1. AlCuSe2 (space group R3m, #160): r²SCAN+SOC electronic density of states near the Fermi level (within about 0.4 eV) 0.084 states/eV per atom
2. CuCa2O3 (space group Immm, #71): PBEsol+DMFT largest local d moment surviving at long times in the paramagnet 0.751 Bohr magnetons, largest unscreened (instantaneous) d-shell local moment 0.906 Bohr magnetons
3. B5N3P2 (space group Imm2, #44), C_N (site 2 of 2), 1 in 21: GGA-PBEsol (remark: doubtful: the cell isn't fully relaxed) substitution energy 1.22 eV
4. Al2CrMnB2 (space group C2/m, #12): PET-OMat-S (machine-learned potential) mean atomic volume 11.3 Å³ per atom